DFT results

GaAl2BN4 (I-4) (at 6 GPa) was studied in HSE06+BSE, where its refractive index at 589 nm including excitonic effects equals 2.256.
Within WC, wurtzite BeO (P6$_3$mc, No. 186) (remark: doubtful: it includes the strain energy of another functional's geometry) is found to have a total-energy difference E − E_P42/mnm of -19.04 meV atom⁻¹.
NbTaZr$_2$O$_8$F$_2$ (P2, No. 3) was studied in r2SCAN, where its frequency of the lowest Γ-point optical mode (negative values denote imaginary frequencies) equals 96.30 cm⁻¹.
Within MACE-MPA-0 (machine-learned potential), InZnLaSc (F$\bar{4}$3m, No. 216) (remark: without LO-TO splitting) is found to have a maximum zone-center phonon frequency (no LO-TO splitting) of 150 cm⁻¹.